formula, case, theory, remark, "ΔEB(O 1s, initial state) with respect to the pristine-film O average [eV]", "O 1s BE shift (initial state only, same atom, defective minus pristine) [eV]"
low-density amorphous structure of InGaZnO4 at 5.53 grams per cubic centimetre, "O atom (bonded to 3 Ga; 2.58 Å from the defect) at an O vacancy (charge +2; the missing O was bonded to 1 Ga and 3 Zn; nearest metals Ga at 2.3 Å, Zn at 2.6 Å, Zn at 3.1 Å, Zn at 3.5 Å and Ga at 3.6 Å)", r2SCAN meta-GGA, "not checked against measurements; a learned potential made the glass; without the cell's charged background, about 0.2 eV higher per unit of positive charge; with the core hole its sign may differ", 0.78, 0.89